Simulation summary

Calculations on the (110) surface of Zn3CoSe4 (space group Pmc21) with DFT (r2SCAN) yield a surface energy of 0.46 J/m².
With the study of doping limits (r2SCAN+rVV10, against HSE06's band edges), we obtain for Y2S3 (space group Pnma) a p-type doping limit above the valence-band top of 0.03 eV and a n-type doping limit below the conduction-band bottom of -1.22 eV.